Simulation summary

When Mo₃Ti (Fm3̄m, no. 225) (biaxially strained by +2% in the (111) plane) is calculated with vdW-DF, the electronic density of states near the Fermi level (within about 0.2 eV) is 0.807 states/eV per atom and the mean Fermi velocity ⟨vF⟩ is 5.537 10⁵ m/s.